formula	case	method	remark	smallest-magnitude principal value of the ¹⁷O hyperfine tensor [MHz]	intermediate-magnitude principal value of the ¹⁷O hyperfine tensor [MHz]	¹⁷O A-tensor eigenvalue of largest magnitude [MHz]	core-polarization contribution to the ¹⁷O isotropic hyperfine coupling constant [MHz]
low quartz (silicon dioxide)	nearest-neighbor As(Si)–P(Si) pair, charge -1, spin 1/2, about C1 symmetry, nucleus: O with 1 Si at 1.59 Å and 1 As at 1.82 Å, 1.82 Å from the atom with the most spin	HSE06	this charge is never the stable one	-0.65	-1.27	-21.3	4.72